{"compound": "As, H and P on −0.8%-strained Si(111) at one-third monolayer each", "method": "DFT-PBEsol", "grafting energy [eV per site]": -0.167}
{"compound": "Ge(111) terminated with 2/3 H and 1/3 SH", "method": "Our DFT code (LDA)", "grafting energy [eV per site]": -0.125, "ionisation potential [eV]": 4.69, "electron affinity [eV]": 4.69}
{"compound": "⅔ CN + ⅓ SiH3 on the C face of 3C-SiC(111) at +2.5% strain", "method": "DFT-PBEsol", "grafting energy [eV per site]": 0.890}
{"compound": "⅓ As + ⅓ OH + ⅓ Sb on Si(111) at +1.4% strain", "method": "DFT-PBEsol", "grafting energy [eV per site]": -0.561}
{"compound": "⅔ H + ⅓ SiH3 on Si(111)", "method": "DFT-PBEsol", "grafting energy [eV per site]": -0.0345}
{"compound": "(2/3 NC + 1/3 P)/3C-SiC(111) (C face, ε = +3%)", "method": "DFT-PBEsol", "grafting energy [eV per site]": 0.488}
{"compound": "⅔ H + ⅓ F on diamond (111) at −1.5% strain", "method": "DFT-PBEsol", "grafting energy [eV per site]": 0.270}
{"compound": "⅓ CN + ⅓ H + ⅓ NH2 on diamond (111) at −2.5% strain", "method": "Our DFT code (LDA)", "grafting energy [eV per site]": 0.533, "ionisation potential [eV]": 7.60, "electron affinity [eV]": 3.45}
{"compound": "⅔ Br + ⅓ CN on Si(111)", "method": "Our DFT code (LDA)", "grafting energy [eV per site]": -0.525, "ionisation potential [eV]": 6.63, "electron affinity [eV]": 6.16}
{"compound": "Si(111) functionalized with 1/3 ML each of CH3, Cl and SiH3 under −3% strain", "method": "Our DFT code (LDA)", "grafting energy [eV per site]": -0.232}
{"compound": "⅔ CN + ⅓ As on the C face of 3C-SiC(111) at −3% strain", "method": "VASP (PBE)", "grafting energy [eV per site]": 0.606, "ionisation potential [eV]": 9.42, "electron affinity [eV]": 8.30}
{"compound": "CH3/H-modified Ge(111) (θ_CH3 = 2/3, θ_H = 1/3)", "method": "DFT-PBEsol", "grafting energy [eV per site]": 0.305}
{"compound": "⅔ CN + ⅓ CF3 on Si(111) at −3% strain", "method": "VASP (PBE)", "grafting energy [eV per site]": 0.488, "ionisation potential [eV]": 7.99, "electron affinity [eV]": 7.78}
{"compound": "⅔ H + ⅓ SH on Si(111)", "method": "Our DFT code (LDA)", "grafting energy [eV per site]": -0.161, "electron affinity [eV]": 4.49}
{"compound": "⅔ H + ⅓ Cl on the C face of 3C-SiC(111) at +2% strain", "method": "DFT-PBEsol", "grafting energy [eV per site]": 0.289}
{"compound": "⅔ H + ⅓ CCH on the Si face of 3C-SiC(111) at −2% strain", "method": "DFT-PBEsol", "grafting energy [eV per site]": -0.0555}
{"compound": "Si(111) surface with 2/3 ML I and 1/3 ML OCH3 at a strain of −1.5%", "method": "Our DFT code (LDA)", "grafting energy [eV per site]": -0.657, "ionisation potential [eV]": 4.62, "electron affinity [eV]": 4.28}
{"compound": "diamond C(111) surface with 2/3 ML H and 1/3 ML OH", "method": "DFT-PBEsol", "grafting energy [eV per site]": 0.306}
{"compound": "Si(111) with 1/3 ML each of H, OH and SH", "method": "DFT-PBEsol", "grafting energy [eV per site]": -0.341}
{"compound": "Ge(111)–CN (ε = +0.7%)", "method": "DFT-PBEsol", "grafting energy [eV per site]": 0.284}
{"compound": "Si-terminated 3C-SiC(111) surface functionalized with ⅔ CN and ⅓ As", "method": "DFT-PBEsol", "grafting energy [eV per site]": 0.521}
{"compound": "CN on the Si face of 3C-SiC(111) at −0.5% strain", "method": "Our DFT code (LDA)", "grafting energy [eV per site]": 0.212, "ionisation potential [eV]": 10.8, "electron affinity [eV]": 9.50}
{"compound": "Si(111) with 1/3 ML each of As, CF3 and CH3", "method": "VASP (PBE)", "grafting energy [eV per site]": 0.148, "ionisation potential [eV]": 5.29}
{"compound": "C-terminated 3C-SiC(111) with 1/3 ML each of CCH, H and N", "method": "DFT-PBEsol", "grafting energy [eV per site]": -0.346}
{"compound": "⅔ H + ⅓ CH3 on diamond (111) at +3% strain", "method": "DFT-PBEsol", "grafting energy [eV per site]": 0.324}
{"compound": "two-thirds P-terminated, one-third Cl-terminated Ge(111) surface held at +1.2% strain", "method": "Our DFT code (LDA)", "grafting energy [eV per site]": 0.390, "ionisation potential [eV]": 5.84, "electron affinity [eV]": 5.84}
{"compound": "Si(111) surface strained by −1.5% with CH3 groups, H atoms and I atoms each occupying one third of the sites", "method": "DFT-PBEsol", "grafting energy [eV per site]": -0.162}
{"compound": "Br-terminated Si-face 3C-SiC(111) under −2.4% strain", "method": "DFT-PBEsol", "grafting energy [eV per site]": 0.372}
{"compound": "(111)-oriented germanium strained by +0.5% and fully capped with CH3 and NH2 groups in a 2:1 ratio", "method": "VASP (PBE)", "grafting energy [eV per site]": 0.443}
{"compound": "⅔ CH3 + ⅓ OH on Ge(111) at −1% strain", "method": "DFT-PBEsol", "grafting energy [eV per site]": 0.321}
{"compound": "CF3/P-modified Ge(111) (θ_CF3 = 2/3, θ_P = 1/3)", "method": "DFT-PBEsol", "grafting energy [eV per site]": 0.674}
{"compound": "1:1:1 Br/H/OLi-terminated 3C-SiC(111) (Si face, −2.3% strain)", "method": "DFT-PBEsol", "grafting energy [eV per site]": -0.853}